First-principles data

At the rev-vdW-DF2 level, the band of the bend of SiH bonded to two Cl and Ge (the higher in wavenumber of 2 such; one mode per cell) at the reacting site after the step SiHCl3(g) → SiHCl2* + Cl* (at two bonded surface atoms (bare Ge and bare Ge)) on otherwise H-covered Si(110) (1.3 nm² cell) (remark: not checked against measurements; the product may have lower forms) shows an IR band intensity per simulation cell (electric field along the surface normal) of 1.3 km/mol.
According to PBEsol, the band of the bend of OH bonded to La and Si (one mode per cell) at the reacting site after the step La-O-H* + Hf(NMe2)4 → La-O-Hf(NMe2)3* + HNMe2 (earlier: LaCp3 binds at O-H and loses Cp as CpH, then H2O replaces the grafted group's Cp with OH, releasing CpH (twice)) on α-cristobalite SiO2(101) with 4.9 single silanols per nm² (1.6 nm² cell) (remark: not checked against measurements; another conformer than in r2SCAN+rVV10; other bonds also changed, which the equation doesn't show; the product may have lower forms) has an IR band intensity per simulation cell (electric field along the surface normal) of 5.3 km/mol.
At the r²SCAN+rVV10 level, the band of the Ga-O stretch of O bonded to Ga and Si (mixed with the antisymmetric Si-Cl stretch of Cl bonded to Si; Si-Cl stretch of Cl bonded to Si; one mode per cell) at the reacting site after the step O-H* + Si2Cl6 → O-Si(SiCl3)Cl2* + HCl (SiCl3 = trichlorosilyl) on amorphous InGaZnO4 with 6.9 OH per nm² (1.2 nm² cell) (remark: not checked against measurements; one small patch, and a learned potential made the glass; the product may have lower forms) shows an IR band intensity per simulation cell (electric field along the surface normal) of 110 km/mol.
According to r²SCAN+rVV10, the band of the bend of IrH bonded to 9 Ir (the higher in wavenumber of 2 such; one mode per cell) at the reacting site before the step Me* + H* → CH4 (earlier: CH4 dissociates at a bond to H) on adsorbate-free Ir(111) (1.0 nm² cell) (remark: not checked against measurements) has an IR band intensity per simulation cell (electric field along the surface normal) of 0.1 km/mol.
At the rev-vdW-DF2 level, the band of the C-H stretch of CH3 bonded to three Mo (the higher in wavenumber of 2 such; one mode per cell) at the reacting site after the step Pt(MeCp)Me3 → Pt(MeCp)Me2* + Me* on bare Mo(110) (1.1 nm² cell) (remark: not checked against measurements; other bonds also changed, which the equation doesn't show; the product may have lower forms) shows an IR band intensity per simulation cell (electric field along the surface normal) of 0.1 km/mol.
According to PBEsol, the band of the wag of NH2 bonded to Hf and Si (mixed with the twist of NH2 bonded to Hf and Si; the higher in wavenumber of 2 such; one mode per cell) at the reacting site before the step N-H* + N-Hf(NH2)3* → (N)2Hf(NH2)2* + NH3 (earlier: HfCl4 binds at N-H and loses Cl as HCl, then NH3 replaces the grafted group's Cl with NH2, releasing HCl (three times)) on β-Si3N4(0001) with 6.0 NH2 and 6.0 NH per nm² (1.5 nm² cell) (remark: not checked against measurements; rough, from few k-points) has an absolute IR intensity A per cell (E ∥ surface, both directions summed) of 330 km/mol.